At the LAK ΔSCF on r2SCAN geometries level, a Pt atom (bonded to 1 O at 2.00 Å and 9 Pt at 2.70 to 2.96 Å; bonded to the added O; in the electrode's outer plane) at interstitial O (1.9 Å into the monoclinic HfO2(010) from the electrode's outer plane) in a stack of monoclinic HfO2(010) between Pt(111) electrodes (remark: atoms' shifts narrowly missed their lab check; one small model of the interface) shows a Pt 4f binding energy shift with respect to the average peak position within the electrode without the defect of 0.54 eV.